Calculated properties

* bare Co(0001), reaction Hf(NMe2)4 → Hf(NMe2)3* + NMe2* (Hf(NMe2)4 = tetrakis(dimethylamido)hafnium) at a full inhibitor layer of (dimethylamino)trimethylsilane (bound by SiMe3(NMe2) → SiC5H14N* + ½ H2; 2.0 per nm²), less one molecule per cell,, 1.47 nm² cell: r2SCAN+rVV10 (remark: an unconfirmed saddle; the inhibitors move aside, over an unknown barrier) TS bond length of the reacting Hf–N pair 3.46 Å, TS bond length of the reacting Hf–Co pair 2.55 Å, TS bond length of the reacting N–Co pair 1.87 Å
* amorphous SiO2 with 4.1 OH per nm², reaction [C6H4N3]* + Hf(NMe2)4 → NMe2* + [C6H4N3]Hf(NMe2)3 (Hf(NMe2)4 = tetrakis(dimethylamido)hafnium) at a full inhibitor layer of benzotriazole (bound by benzotriazole + OH* → C6H4N3* + H2O; 2.1 per nm²), less one molecule per cell,, 1.45 nm² cell: r2SCAN+rVV10 (remark: an unconfirmed saddle; one patch of a glass that a learned potential made; the reference layer relaxed to a lower form; the slab has a lower form) reacting Hf-N distance at the transition state (shorter of two) 2.48 Å, d_long(Hf-N) of the reacting pairs at the TS 3.11 Å, reacting N-Si distance at the transition state (shorter of two) 1.83 Å, d_long(N-Si) of the reacting pairs at the TS 2.57 Å
* W(110) (clean surface), reaction Hf(NMe2)4 → Hf(NMe2)3* + NMe2* (Hf(NMe2)4 = tetrakis(dimethylamido)hafnium) at a full inhibitor layer of (dimethylamino)trimethylsilane (bound by SiMe3(NMe2) → SiC5H14N* + ½ H2; 2.0 per nm²), surface cell area 1.48 nm²: r2SCAN+rVV10 (remark: an unconfirmed saddle; other bonds change too; the inhibitors move aside, over an unknown barrier) TS bond length of the reacting Hf–N pair 2.78 Å, TS bond length of the reacting N–W pair 2.29 Å
* Ru(0001) (clean surface), reaction Hf(NMe2)4 → Hf(NMe2)3* + NMe2* (Hf(NMe2)4 = tetrakis(dimethylamido)hafnium) at a full inhibitor layer of 1,2,4-triazole (bound by triazole → C2H3N3*; 3.8 per nm²), less one molecule per cell,, surface cell area 1.57 nm²: r2SCAN+rVV10 (remark: the inhibitors move aside, over an unknown barrier) TS bond length of the reacting Hf–N pair 3.06 Å, TS bond length of the reacting N–Ru pair 2.02 Å
* Cu(111) (clean surface), reaction [C6H6N]* + Hf(NO3)4 → NO3* + [C6H6N]Hf(NO3)3 at a full inhibitor layer of aniline (bound by aniline → C6H6N* + ½ H2; 5.4 per nm²), less one molecule per cell,, surface cell area 1.48 nm²: r2SCAN+rVV10 (remark: a surface atom is drawn up, over an unknown barrier; an unconfirmed saddle) TS bond length of the reacting Hf–N pair 2.45 Å, reacting Hf-O distance at the transition state (shorter of two) 2.28 Å, d_long(Hf-O) of the reacting pairs at the TS 2.73 Å, TS bond length of the reacting O–Cu pair 2.52 Å, TS bond length of the reacting N–Cu pair 1.97 Å